α-cristobalite SiO2(101) with 4.9 single silanols per nm², reaction O-WF5* + AcOH → O-WF4(OAc)* + HF (co-reactant's ligand exchange; following O-H* + WF6 → O-WF5* + HF; the grafted W is bonded to one O of the surface), 1.63 nm² cell / transition-state theory on RPBE//r2SCAN+rVV10 (remark: r2SCAN+rVV10 missed its lab check on barriers; a lower path may exist) / log10 of the rate constant of crossing the barrier in s⁻¹ (from the adsorbed state, 300 °C) 0.1 / log10 of the rate constant of crossing the barrier in s⁻¹ (from the adsorbed state, 400 °C) 1.7
clean Si(001)-(2×1) under −3.0% biaxial strain, reaction In (second layer) + Si (top layer) → In (top layer) + Si (second layer) (direct exchange between the top two layers; the two bonded atoms swap places directly, with no adatom or vacancy to help), A = 2.22 nm² per surface cell / transition-state theory on RPBE//r2SCAN+rVV10 (remark: not checked against measurements; the surface rearranged as it relaxed; this method's largest rise lies between other states) / log10 of the rate constant of crossing the barrier in s⁻¹ (from an intermediate, 400 °C) 10.7 / log10 of the rate constant of crossing the barrier in s⁻¹ (from an intermediate, 600 °C) 11.3 / log10 of the rate constant of crossing the barrier in s⁻¹ (from an intermediate, 800 °C) 11.7 / log10 of the rate constant of crossing the barrier in s⁻¹ (from an intermediate, 1000 °C) 12.0
amorphous InGaZnO₄ with an areal OH density of 6.9 groups/nm², reaction O-H* + O-SiH2I* → (O)2SiH2* + HI (later ligand exchange; following O-H* + SiH2I2 → O-SiH2I* + HI; the grafted Si is bonded to one O of the surface), A = 1.16 nm² per surface cell / transition-state theory on ωB97M-V//r2SCAN+rVV10 (remark: r2SCAN+rVV10 missed its lab check on barriers; one patch of a glass that a learned potential made; the forward barrier counts from a state in which a bond has already changed; the saddle may be that of another motion) / log10 of the rate constant of crossing the barrier in s⁻¹ (from an intermediate, 100 °C) 6.8 / log10 of the rate constant of crossing the barrier in s⁻¹ (from an intermediate, 200 °C) 8.1 / log10 of the rate constant of crossing the barrier in s⁻¹ (from an intermediate, 300 °C) 9.0 / log10 of the rate constant of crossing the barrier in s⁻¹ (from an intermediate, 400 °C) 9.6
(0001)-oriented β-Si₃N₄ covered by NH₂ and NH species at respective areal densities of 6.0 and 6.0 per nm², etch step (*N)2(*NH)Si(OCH3) + HF(g) + H2O(g) → (*N)2SiF(OCH3)···*NH2 + H2O(g) (HF adding across the Si-N back bond (to *NH), with H2O as the proton's relay), simulation cell of 1.50 nm² / transition-state theory on HSE06-D3(BJ)//r2SCAN+rVV10 with a CCSD(T) cluster correction (remark: r2SCAN+rVV10 missed its lab check on barriers; the products lie above the transition state) / log10 of the rate constant of crossing the barrier in s⁻¹ (from the adsorbed state, 25 °C) -12.0 / log10 of the rate constant of crossing the barrier in s⁻¹ (from the adsorbed state, 250 °C) -1.5 / log10 of the rate constant of crossing the barrier in s⁻¹ (from the adsorbed state, 600 °C) 4.1
bare Cu(111), reaction F* + BF2* → BF3 (ligand's removal by a reducing agent's fragment; following BF3 → BF2* + F*; the grafted B is bonded to two Cu of the surface), 0.88 nm² cell / transition-state theory on RPBE//r2SCAN+rVV10 (remark: not checked against measurements) / log10 of the rate constant of crossing the barrier in s⁻¹ (100 °C) 9.4 / log10 of the rate constant of crossing the barrier in s⁻¹ (200 °C) 10.1 / log10 of the rate constant of crossing the barrier in s⁻¹ (300 °C) 10.5 / log10 of the rate constant of crossing the barrier in s⁻¹ (400 °C) 10.8
bare wurtzite ZnO(10-10), reaction NH3 → NH2* + H* (dissociative adsorption), in-plane supercell area of 1.34 nm² / transition-state theory on HSE06-D3(BJ)//r2SCAN+rVV10 (remark: r2SCAN+rVV10 missed its lab check on barriers) / log10 of the rate constant of crossing the barrier in s⁻¹ (from the adsorbed state, 100 °C) 3.0 / log10 of the rate constant of crossing the barrier in s⁻¹ (from the adsorbed state, 200 °C) 5.2 / log10 of the rate constant of crossing the barrier in s⁻¹ (from the adsorbed state, 300 °C) 6.5 / log10 of the rate constant of crossing the barrier in s⁻¹ (from the adsorbed state, 400 °C) 7.5
otherwise unpassivated AlSb(110) surface, reaction Cl* + H* → HCl(g) (recombinative desorption) at two bonded surface atoms (Al-Cl and Sb-H), A = 1.61 nm² per surface cell / transition-state theory on RPBE//r2SCAN+rVV10 (remark: r2SCAN+rVV10 missed its lab check on barriers) / log10 of the rate constant of crossing the barrier in s⁻¹ (400 °C) 3.6 / log10 of the rate constant of crossing the barrier in s⁻¹ (550 °C) 5.4 / log10 of the rate constant of crossing the barrier in s⁻¹ (700 °C) 6.6
Si₀.₅Ge₀.₅(100)-(2×1):H (one H per dimer atom), etch step (*Si)GeF3 + HF(g) + H2O(g) → *SiH + GeF4(g) + H2O(g) (HF breaking the last Ge-Si back bond, with H2O as the proton's relay; once the site has reacted with 2 HF), reacting Ge initially has nearest neighbors F at 1.73, 1.75 and 1.75 Å and Si at 2.39 Å and loses its bond to the one at 2.39 Å, 1.22 nm² cell / transition-state theory on HSE06-D3(BJ)//r2SCAN+rVV10 with a ωB97M-V cluster correction (remark: r2SCAN+rVV10 missed its lab check on barriers; a lower path may exist; one random arrangement of the alloy) / log10 of the rate constant of crossing the barrier in s⁻¹ (from the adsorbed state, 25 °C) -32.9 / log10 of the rate constant of crossing the barrier in s⁻¹ (from the adsorbed state, 250 °C) -14.2 / log10 of the rate constant of crossing the barrier in s⁻¹ (from the adsorbed state, 600 °C) -4.3
bare Pd(111) surface, reaction MoCl5 → MoCl4* + Cl* (dissociative adsorption), A = 1.05 nm² per surface cell / transition-state theory on RPBE//r2SCAN+rVV10 (remark: r2SCAN+rVV10 missed its lab check on barriers; its electronic state is in doubt) / log10 of the rate constant of crossing the barrier in s⁻¹ (from the adsorbed state, 100 °C) 11.3 / log10 of the rate constant of crossing the barrier in s⁻¹ (from the adsorbed state, 200 °C) 11.6 / log10 of the rate constant of crossing the barrier in s⁻¹ (from the adsorbed state, 300 °C) 11.8 / log10 of the rate constant of crossing the barrier in s⁻¹ (from the adsorbed state, 400 °C) 12.0
(101̄0) surface of ruthenium carrying 1.1 F per nm² on the terrace, etch step *RuO + *F → RuOF(g) (the Ru is an adatom, and takes F from the terrace), surface area of 0.92 nm² per cell / transition-state theory on rev-vdW-DF2//r2SCAN+rVV10 (remark: not checked against measurements; its electronic state is in doubt; r2SCAN+rVV10's magnetism here may be an artefact; the products lie above the transition state) / log10 of the rate constant of crossing the barrier in s⁻¹ (25 °C) 5.8 / log10 of the rate constant of crossing the barrier in s⁻¹ (250 °C) 8.8 / log10 of the rate constant of crossing the barrier in s⁻¹ (600 °C) 10.4
H-covered InN(0001)-2×2 with N adatoms, reaction B(C2H5)3(g) + H* → B(C2H5)2* + C2H6(g) (exchange with a surface group; the molecule's C atom bonds to the surface group's H atom, and the rest of the molecule stays on the surface) at a surface N adatom, 1.30 nm² cell / transition-state theory on r2SCAN+rVV10 (remark: not checked against measurements) / log10 of the rate constant of crossing the barrier in s⁻¹ (from the adsorbed state, 400 °C) -0.1 / log10 of the rate constant of crossing the barrier in s⁻¹ (from the adsorbed state, 550 °C) 2.4 / log10 of the rate constant of crossing the barrier in s⁻¹ (from the adsorbed state, 700 °C) 4.1
otherwise bare GaN(101̄0) with its in-plane lattice constants changed by +1.5%, reaction CH3* + H* → CH4(g) (recombinative desorption) at two bonded surface atoms (Ga-CH3 and N-H), A = 1.35 nm² per surface cell / transition-state theory on rev-vdW-DF2//r2SCAN+rVV10 (remark: r2SCAN+rVV10 missed its lab check on barriers) / log10 of the rate constant of crossing the barrier in s⁻¹ (700 °C) 1.9 / log10 of the rate constant of crossing the barrier in s⁻¹ (900 °C) 3.9 / log10 of the rate constant of crossing the barrier in s⁻¹ (1100 °C) 5.3
otherwise clean GaSb(110), reaction C2H5* + H* → C2H6(g) (recombinative desorption) at two bonded surface atoms (Ga-C2H5 and Sb-H), 1.58 nm² cell / transition-state theory on r2SCAN+rVV10 (remark: this method missed its lab check on barriers) / log10 of the rate constant of crossing the barrier in s⁻¹ (400 °C) 3.6 / log10 of the rate constant of crossing the barrier in s⁻¹ (550 °C) 5.3 / log10 of the rate constant of crossing the barrier in s⁻¹ (700 °C) 6.4
GaAs(110), with one OH on each top Ga and one H on each top As, reaction O-H* + ZnEt2 → O-ZnEt* + C2H6 (first ligand exchange), 1.35 nm² cell / transition-state theory on HSE06-D3(BJ)//r2SCAN+rVV10 (remark: r2SCAN+rVV10 missed its lab check on barriers) / log10 of the rate constant of crossing the barrier in s⁻¹ (from the adsorbed state, 300 °C) 6.1 / log10 of the rate constant of crossing the barrier in s⁻¹ (from the adsorbed state, 400 °C) 7.0
hydroxylated m-HfO₂(1̄11) with 2.3 terminal and 2.3 bridging OH per nm², reaction O-H* + Si2H6 → O-SiH3* + SiH4 (first ligand exchange), in-plane supercell area of 1.31 nm² / transition-state theory on rev-vdW-DF2//r2SCAN+rVV10 (remark: r2SCAN+rVV10 missed its lab check on barriers) / log10 of the rate constant of crossing the barrier in s⁻¹ (from the adsorbed state, 300 °C) 5.1 / log10 of the rate constant of crossing the barrier in s⁻¹ (from the adsorbed state, 400 °C) 6.1
clean Al0.25Ga0.75N(0001) with N adatoms, reaction 2 N (adatoms) → N2(g) (desorption of a group V dimer) at two adatoms in neighbouring hollows (bare N and bare N), not counting the cost of moving one adatom there from the 2×2 pattern, 1.04 nm² cell / transition-state theory on rev-vdW-DF2//r2SCAN+rVV10 (remark: not checked against measurements; a higher saddle may lie on the way; a spin crossing wasn't calculated; its electronic state is in doubt; one random arrangement of the alloy) / log10 of the rate constant of crossing the barrier in s⁻¹ (700 °C) 2.0 / log10 of the rate constant of crossing the barrier in s⁻¹ (900 °C) 4.0 / log10 of the rate constant of crossing the barrier in s⁻¹ (1100 °C) 5.4